Calculated properties

* tetragonal BaTiO3 [P4mm]: PBE lowest zone-center optical phonon frequency (negative if imaginary) -132.8 cm^-1, one-third of the trace of the high-frequency dielectric tensor 5.828, directionally averaged long-wavelength refractive index 2.414, optical birefringence (extraordinary minus ordinary) -0.223 [experiment: electronic permittivity 5.8 (square of refractive index), refractive index 2.4 (average), size of the birefringence 0.064 (single crystal, at 600 nm)]